DFT results

We ran r²SCAN on Mn3Ir4Ga (No. 187) and found that its highest magnetic moment on any atom is 3.67 μB, its saturation magnetic polarisation Js is 0.00 T, its absolute value of the spin polarization at EF is 0.00 % and its ferromagnetic stabilization energy relative to the lowest competing magnetic order is -305 meV per magnetic atom.
When Co2MnSiO6 (No. 33) is calculated with r2SCAN+U, the highest magnetic moment on any atom is 2.55 μB, the saturation magnetic polarisation Js is 0.00 T and the ferromagnetic stabilization energy relative to the lowest competing magnetic order is -34 meV per magnetic atom.
We ran r²SCAN on CoZn (No. 51) and found that its highest magnetic moment on any atom is 1.79 μB, its saturation magnetic polarisation Js is 0.00 T, its absolute value of the spin polarization at EF is 0.00 % and its ferromagnetic stabilization energy relative to the lowest competing magnetic order is -39 meV per magnetic atom.
We ran r²SCAN on Ca2Fe2TaN5 (No. 62) and found that its highest magnetic moment on any atom is 3.05 μB, its saturation magnetic polarisation Js is 0.00 T and its ferromagnetic stabilization energy relative to the lowest competing magnetic order is -411 meV per magnetic atom.